Simulation summary

MS1 gives the (100) surface of LaBiTe in Pnma (16.0 Å film) a work function of 4.36 eV. r²SCAN+D3(BJ)-ATM gives the (11-20) surface of Ag5Al3 in R3m (4.4 Å film) a density of states within about 0.2 eV of the Fermi level of 0.470 states/eV per atom. r²SCAN+SOC gives a neutral V_C center in Ta4CN in C2/m (36-atom supercell) a density of states within about 0.4 eV of the Fermi level of 0.405 states/eV per atom. HSE06 gives MgBeCd2Te4 in Cm a volume of 31.4 Å³/atom. MS-B86bl gives L10 VRh(101) surface (8.7 Å slab) a surface energy of 2.51 J/m2. HSE06 predicts that a neutral Cu-on-W antisite (14-fold site) in W2RuCuAl4 in Pmm2 (32-atom cell) has a density of states within about 0.4 eV of the Fermi level of 0.298 states/eV per atom. LDA gives Ti2TaMo2(0001) surface in R-3m (13.9 Å slab) a work function of 3.87 eV. PET-OMat-S (machine-learned potential) gives Hf3Ir2CuAl3 in P-62m a lowest optical phonon at the zone centre (negative if imaginary) of 89.02 cm⁻¹. AM05 gives LaYZn2In2 in P-3m1 (remark: doubtful: it includes the strain energy of another functional's geometry) an energy of formation of -0.45 eV/atom. HSE06 gives Sb substituting for Ag (site 1 of 2) in Ag3AsS4 in Pmn21 (1 in 12) a calculated widest gap near the Fermi level of 1.870 eV and a calculated gap between filled and empty levels of 1.870 eV. HISS gives TaRu3Si2 in P4/mmm a calculated band gap of 0.00 eV. PBEsol predicts that YbGa2Al2(100) surface in I4/mmm (6.2 Å slab) (remark: doubtful) has a density of states within about 0.2 eV of the Fermi level of 2.091 states/eV per atom.